{"formula": "Fd-3m MgCu2(111) on R-3m BaTiF6(11-20)", "xc": "r2SCAN+rVV10", "shortest interatomic distance across the interface [Å]": 1.97, "interfacial dipole shift [eV]": -1.38}
{"formula": "ScAs(100) (Fm-3m)/Te(10-10) (P3121) junction", "xc": "r2SCAN+rVV10", "shortest interatomic distance across the interface [Å]": 2.79, "interfacial dipole shift [eV]": -0.50}
{"formula": "AlP(110) (F-43m)/Ba2MgWO6(110) (Fm-3m) junction", "xc": "r2SCAN+rVV10", "work of separation (WoS) [J m-2]": 1.05, "shortest interatomic distance across the interface [Å]": 1.79, "interfacial dipole shift [eV]": 1.70}
{"formula": "BaSe(100) (Fm-3m)/HfSiO4(110) (I41/amd) junction", "xc": "r2SCAN+rVV10", "work of separation (WoS) [J m-2]": 0.39, "shortest interatomic distance across the interface [Å]": 2.81, "interfacial dipole shift [eV]": -0.49}
{"formula": "interface between FeGe and AlN(10-10)", "xc": "r2SCAN with HSE06 band edges", "remark": "this method failed its lab check", "n-SBH [eV]": 2.50, "p-SBH [eV]": 3.11}
{"formula": "ScSi on CdZnTe2(001)", "xc": "r²SCAN", "energy per unit interface area [J m-2]": 0.14}
{"formula": "monolayer MoSSe (S side down) on NbS2", "xc": "r2SCAN+rVV10", "unrelaxed work of separation W_sep [J m-2]": 0.324, "monolayer–substrate separation [Å]": 3.191, "WF of the contact [eV]": 6.299, "ΔE_vac on adding the sheet [eV]": -1.095}
{"formula": "Ge2Sb2Te5(0001) (P-3m1)/NaAlF4(010) (Cmcm) heterojunction", "xc": "r2SCAN+rVV10 with HSE06 band edges", "valence band offset of Ge2Sb2Te5 with respect to NaAlF4 [eV]": 5.30, "conduction band offset of Ge2Sb2Te5 with respect to NaAlF4 [eV]": -3.66}